{"compound": "Sc6Zn2Al3In", "space_group": "I4mm", "method": "PET-MAD-S 1.6 (machine-learned potential)", "shear modulus (VRH average) [GPa]": 42.13, "Hill-averaged Young's modulus [GPa]": 105.9, "maximum zone-centre vibrational frequency of the computational cell [cm⁻¹]": 302.9, "formation energy referenced to the P4/mmm phases of Sc3ZnAl2 and Sc3ZnIn2 [meV atom⁻¹]": 5.273, "Poisson's ratio ν_H in the Hill approximation": 0.257, "speed of sound (longitudinal, polycrystalline) [km s⁻¹]": 5.527}